{"compound": "m-hafnia", "system": "Ni dopant on a Hf site, charge -2, spin 1, about C1 symmetry, nucleus: Hf with 7 O at 1.97 to 2.28 Å, 3.78 Å from the atom with the most spin", "method": "HSE06", "remark": "hardly checked against measurements for such a metal; the isotropic part lacks core polarization", "smallest-magnitude principal value of the ¹⁷⁷Hf hyperfine tensor [MHz]": 5.71, "¹⁷⁷Hf A-tensor eigenvalue of intermediate magnitude [MHz]": 5.98, "principal component of A(¹⁷⁷Hf) with the largest absolute value [MHz]": 6.85}